Ag3CuS2 (space group I41/a), electrons / HSE06+SOC / Seebeck coefficient at 300 K (doping 1e+18 per cm³): -401 μV/K / Seebeck coefficient at 300 K (doping 1e+19 per cm³): -220 μV/K / Seebeck coefficient at 300 K (doping 1e+20 per cm³): -118 μV/K / Seebeck coefficient at 300 K (doping 1e+21 per cm³): -30 μV/K
Ba2HoNbO6 (space group Fm-3m), electrons / HSE06 / Seebeck coefficient at 300 K (doping 1e+18 per cm³): -658 μV/K / Seebeck coefficient at 300 K (doping 1e+19 per cm³): -460 μV/K / Seebeck coefficient at 300 K (doping 1e+20 per cm³): -265 μV/K / Seebeck coefficient at 300 K (doping 1e+21 per cm³): -88 μV/K
TeO2 (space group Fdd2), hole transport / HSE06+SOC / Seebeck coefficient at 300 K (doping 1e+18 per cm³): 725 μV/K / Seebeck coefficient at 300 K (doping 1e+19 per cm³): 527 μV/K / Seebeck coefficient at 300 K (doping 1e+20 per cm³): 332 μV/K / Seebeck coefficient at 300 K (doping 1e+21 per cm³): 152 μV/K
olivine-type MgAl2S4, hole transport / HSE06+SOC / Seebeck coefficient at 300 K (doping 1e+18 per cm³): 667 μV/K / Seebeck coefficient at 300 K (doping 1e+19 per cm³): 469 μV/K / Seebeck coefficient at 300 K (doping 1e+20 per cm³): 274 μV/K / Seebeck coefficient at 300 K (doping 1e+21 per cm³): 105 μV/K
CdSiSb2 (space group I-42d), holes / HSE06+SOC / Seebeck coefficient at 300 K (doping 1e+18 per cm³): 324 μV/K / Seebeck coefficient at 300 K (doping 1e+19 per cm³): 162 μV/K / Seebeck coefficient at 300 K (doping 1e+20 per cm³): 75 μV/K
PbSe3 (space group P21/m), electrons / r2SCAN+SOC (remark: The undoped crystal's own electrons and holes change the coefficient by 10 μV/K or more up to 10¹⁸ per cm³ at 300 K, up to 10¹⁹ at 600 K and up to 10²⁰ at 900 K, and the second set's often at heavier doping and lower temperature too. Those values, of which some even have their sign reversed, hang on the gap, and on giving electrons and holes the same relaxation time. r2SCAN usually makes a gap too narrow. HSE06 gives these bands a gap of 0.39 eV) / Seebeck coefficient at 300 K (doping 1e+18 per cm³): -380 μV/K / Seebeck coefficient at 300 K (doping 1e+19 per cm³): -218 μV/K / Seebeck coefficient at 300 K (doping 1e+20 per cm³): -81 μV/K / Seebeck coefficient at 300 K (doping 1e+21 per cm³): -46 μV/K
WSeS (space group P-3m1), electron carriers / r2SCAN+SOC (remark: The undoped crystal's own electrons and holes change the coefficient by 10 μV/K or more up to 10¹⁸ per cm³ at 900 K, and the second set's often at heavier doping and lower temperature too. Those values hang on the gap, and on giving electrons and holes the same relaxation time. r2SCAN usually makes a gap too narrow. HSE06 gives these bands a gap of 1.33 eV) / Seebeck coefficient at 300 K (doping 1e+18 per cm³): -573 μV/K / Seebeck coefficient at 300 K (doping 1e+19 per cm³): -376 μV/K / Seebeck coefficient at 300 K (doping 1e+20 per cm³): -189 μV/K / Seebeck coefficient at 300 K (doping 1e+21 per cm³): -63 μV/K
AgZrF5 (space group Immm), electron carriers / r2SCAN+SOC / Seebeck coefficient at 300 K (doping 1e+18 per cm³): -445 μV/K / Seebeck coefficient at 300 K (doping 1e+19 per cm³): -252 μV/K / Seebeck coefficient at 300 K (doping 1e+20 per cm³): -90 μV/K / Seebeck coefficient at 300 K (doping 1e+21 per cm³): -71 μV/K